DFT results

| formula | symmetry | case | theory | remark | result |
|---|---|---|---|---|---|
| hexagonal BN | - | C-Al pair (CB–AlB), using measured cell parameters, net charge +1 | DFT (r2SCAN) | such values missed their lab check | initial-state N 1s BE shift vs. pristine bulk (one atom, 0.8 Å from defect center) 1.51 eV; initial-state N 1s BE shift vs. pristine bulk (one atom, 1.9 Å from defect center) 2.47 eV; initial-state N 1s BE shift vs. pristine bulk (one atom, 2.1 Å from defect center) -0.33 eV; initial-state N 1s BE shift vs. pristine bulk (one atom, 2.6 Å from defect center) 2.43 eV; initial-state ΔEB(N 1s), defective minus perfect crystal, for a single atom 2.8 Å from the defect centre (lower signed value of 2 site types there) -0.51 eV; initial-state ΔEB(N 1s) w.r.t. perfect crystal (one atom at r = 2.8 Å from defect center, higher-valued of 2 site types at this r) 2.19 eV |
| AlN | - | Zr-Ca pair (ZrAl–CaAl), q = 0 | DFT (r2SCAN) | such values missed their lab check | initial-state N 1s BE shift vs. pristine bulk (one atom, 1.4 Å from defect center) -0.21 eV; initial-state N 1s BE shift vs. pristine bulk (one atom, 2.1 Å from defect center) 0.39 eV; initial-state chemical shift of the N 1s binding energy with respect to the defect-free host, averaged over 2 atoms located 2.7 Å from the center of the defect -0.99 eV; initial-state chemical shift of the N 1s binding energy with respect to the defect-free host, averaged over 2 atoms located 3.2 Å from the center of the defect 0.28 eV; initial-state N 1s BE shift vs. pristine bulk (one atom, 3.7 Å from defect center) -0.77 eV; initial-state N 1s BE shift vs. pristine bulk (one atom, 4.2 Å from defect center) 0.72 eV |
| β-Si3N4 | P63/m | Hf on Si's site next to P on Si's site, charge -1 | DFT (r2SCAN) | such values missed their lab check | initial-state chemical shift of the N 1s binding energy with respect to the defect-free host, averaged over 2 atoms located 3.3 Å from the center of the defect -1.15 eV; initial-state N 1s BE shift vs. pristine bulk (one atom, 3.4 Å from defect center) -0.59 eV; initial-state chemical shift of the Si 2p binding energy with respect to the defect-free host, averaged over 2 atoms located 3.6 Å from the center of the defect -0.35 eV; initial-state N 1s BE shift vs. pristine bulk (one atom, 3.7 Å from defect center) -0.93 eV; initial-state N 1s BE shift vs. pristine bulk (one atom, 4.0 Å from defect center) -0.47 eV; initial-state chemical shift of the N 1s binding energy with respect to the defect-free host, averaged over 2 atoms located 4.3 Å from the center of the defect -0.69 eV |